Simulation summary

compound & symmetry & case & theory & CBM effective mass [m_0] \\
\hline
SrCa2F6 & I4/mmm & +2% biaxial strain in the (001) plane, other dimensions held & r2SCAN+D3(BJ) & 0.58 \\